Computed values

HSE06 run on Ti2ZnGa3 [No. 166], lattice fixed to that of Zr2ZnGa3 finished: calculated band gap = 0.00 eV
r²SCAN run on Mg2Sc2Au4B [No. 139], lattice fixed to that of Mg2Sc2Ir4B finished: calculated band gap = 0.00 eV
mBEEF run on MoMn2Si [No. 225] finished: density of states within about 0.2 eV of the Fermi level = 0.449 states/eV per atom, mean Fermi velocity = 2.122 10⁵ m/s
MACE-MPA-0 (machine-learned potential) run on CrPt2Pd [No. 123] finished: energy of formation = -0.22 eV per atom
PBEsol run on BaAgGe [No. 129] finished: resistivity at 300 K = 83.2 μΩ cm
PET-OMAD-S+D3(BJ) (machine-learned potential) run on Mg2SSe [No. 122], (001) in-plane biaxial strain of -1% finished: volume = 23.4 Å³ per atom
r2SCAN+rVV10 run on PdS6F2 [No. 12] finished: hole mass (harmonic mean over directions) = 1.245 m_e
PBEsol run on SnGe3Si6 [No. 160] finished: calculated band gap = 0.00 eV